First-principles data

Q: What does RPBE give for transport of a substitutional Mg atom with an accompanying vacancy on the Al sublattice along the Σ3 (111)[1-10] symmetric tilt grain boundary of CsCl-prototype IrAl (remark: not checked against measurements)?
A: The ΔE_seg (reference: same defect in bulk IrAl, negative = segregation favored) is 1.40 eV.